Computed values

| Crystal | Symmetry | Functional | Remark | B/G | Speed of longitudinal sound waves [km/s] | Transverse sound velocity [km/s] | Mean sound velocity vm [km/s] | T_Debye [K] | Minimal lattice thermal conductivity (k_min) [W m⁻¹ K⁻¹] |
|---|---|---|---|---|---|---|---|---|---|
| LaPdPt | Imma | r2SCAN meta-GGA | metallic, and in good metals electrons carry most of the heat | 2.97 | 4.00 | 1.93 | 2.17 | 238 | 0.59 |
| Ga5P3Te3 | Pmm2 | r²SCAN+rVV10 | - | 1.58 | 4.63 | 2.71 | 3.01 | 308 | 0.66 |